DFT results

- Pb2HfZrO6 (space group #123): PBEsol (remark: doubtful) electron effective mass m* 0.27 m_e
- PbGeP2 (space group #156), on the lattice of PbSiP2: PBE+D3(BJ) mean distance to the closest neighbouring atom 2.404 Å, average distance from the Ge site to its 4 nearest neighbors 2.361 Å